Task: estimate the DFT-PBEsol result for the band of the bend of CH bonded to two C and Mg (mixed with the C-C stretch of CH bonded to two C and Mg; the highest in wavenumber of 4 such; 2 modes per cell) at the reacting site after the step O-SiMe3* + MgCp2 → O-Mg(C5H5)* + Si(C5H5)Me3 (earlier: SiMe3(NMe2) binds at O-H and loses NMe2 as HNMe2) on α-cristobalite SiO₂(101) with a single-silanol density of 4.9 nm⁻² (cell area 1.6 nm²) (remark: not checked against measurements; the product may have lower forms; rough, from few k-points).
Answer: integrated IR absorption intensity per cell, summed over both in-plane polarisations 1.2 km/mol

Task: estimate the rev-vdW-DF2 result for the band of the Si-H stretch of SiH bonded to three Si (the lower in wavenumber of 2 such; one mode per cell) at the reacting site after the step H2O(g) → OH* + H* (at two bonded surface atoms (bare Si and bare Si)) on Si(110) with adsorbed H covering the rest of the surface (cell area 1.3 nm²) (remark: not checked against measurements; the product may have lower forms).
Answer: infrared intensity per cell for polarization perpendicular to the surface 18 km/mol